Calculated properties

According to MS-B86bl, In4N2AsSb (space group P-4m2, tetragonal) has a heat of formation of 0.28 eV/atom.
According to r2SCAN+D3(BJ), Al2Se5 (space group C2/m) has a conduction-band effective mass of 0.29 m₀.
According to r2SCAN+rVV10, ordered Sr0.75Ca0.25O (space group Pm-3m, cubic) has a harmonic mean of the directional hole effective masses of 0.898 m₀.
According to GFN1-xTB (tight binding), Cu5FCl4 (space group I4/mmm) has a bulk elastic modulus of 71 GPa.
According to MS1, ordered ZnAlSi0.5Ge0.5O4F (space group C2, monoclinic) has an average volume per atom of 10.4 Å³ per atom.
According to PBEsol, Mn3FeZn2Al2 (space group Fmmm, orthorhombic) has a unit-cell edge length a of 7.130 Å, a cell length b of 7.492 Å, a cell parameter along the c axis of 7.522 Å, a ρ_calc of 6.701 g/cm^3 and an average nearest-neighbour interatomic distance of 2.586 Å.
At the SevenNet-l3i5 (machine-learned potential) level, NbRu5NiAl5 (space group I-4m2, tetragonal) shows a heat of formation of -0.68 eV/atom.
According to PBEsol, CeSc2In3 (space group P4/mmm, tetragonal) (lattice fixed to that of CeY2In3) has an electronic density of states near the Fermi level (within about 0.2 eV) of 1.750 states/eV per atom, a spin polarisation in the vicinity of the Fermi level of 45.71 % and a largest atomic spin magnetic moment of 0.784 Bohr magnetons.